Calculated properties

According to HSE06, the V_Mg× defect in a sheet of Mg₂MnI₆ (36-atom supercell) has a calculated maximum gap around the Fermi energy of 3.183 eV, a calculated ε(lowest unoccupied) − ε(highest occupied) of 0.096 eV, a total spin magnetic moment of the cell of 18 μB and a maximum atom-resolved spin moment of 4.693 μB.

According to HSE06, the V_Ti× defect (site 1 of 2) in TiMoC (space group R3m) (24-atom supercell) has a N(E) within ~0.4 eV of EF of 0.507 states/eV per atom.

At the HSE06 level, the (112̄0) face of Mg₂Pb₃S₃Se₂ (space group R3m) (film thickness 6.0 Å) shows a calculated E_gap of 0.9 eV.

At the PBEsol level, the (110) face of Zr₄Al (space group I4/m) (film thickness 14.9 Å) shows a work function Φ of 3.4 eV.